First-principles data

HSE06+D3(BJ) gives Hf3ZrS7Se in Pm a calculated maximum gap around the Fermi energy of 1.585 eV and a calculated energy separation between the highest filled and lowest empty states of 1.585 eV.
DFT-r2SCAN predicts that a (110)-oriented surface of tetragonal rutile vanadium dioxide (9.6 Å film) has a magnetization M of 0.3 μB/atom.
DFT-r2SCAN gives Cs3InF4 in R3m a bulk modulus K of 21 GPa.
DFT (LDA) gives a (110)-oriented surface of TiFe2Si in Fm-3m (9.9 Å film) a work function of 4.7 eV.
mBEEF gives Cu2TaNb3Sb6 in Fmm2 a ΔEf of -0.2 eV per atom.
DFT-HSE06 predicts that Sc substituting for Y in YRhZn4 in F-43m (1 in 4) (remark: doubtful: it includes the strain energy of another functional's geometry) has a ΔE_sub of 0.1 eV.
DFT-r2SCAN gives a (110)-oriented surface of Ta3Ru4Al in P4/mmm (8.6 Å film) an electronic DOS in a window of about ±0.2 eV centered on the Fermi energy of 0.545 states/eV per atom.
r2SCAN+SOC predicts that neutral antisite vanadium on the W sublattice in V3W in P4/mmm (32-atom cell) has an electronic DOS in a window of about ±0.4 eV centered on the Fermi energy of 1.332 states/eV per atom.
TM predicts that a neutral Ti-on-In antisite in MgTi4InC2 in P-6m2 (32-atom cell) has an electronic DOS in a window of about ±0.4 eV centered on the Fermi energy of 0.710 states/eV per atom.
GW (G0W0@HSE06) gives Pb_{In} (site 1 of 2) in ZnIn2MnO6 in R3 (1 in 8) a calculated energy separation between the highest filled and lowest empty states of 1.730 eV.
PET-MAD-S 1.6 (machine-learned potential) predicts that Cu2SiS2Se in Imm2 has a ΔEf of -0.5 eV per atom.
r2SCAN+SOC gives a (110)-oriented surface of ZrTaIr2 in P4/mmm (10.5 Å film) an electronic DOS in a window of about ±0.2 eV centered on the Fermi energy of 0.876 states/eV per atom.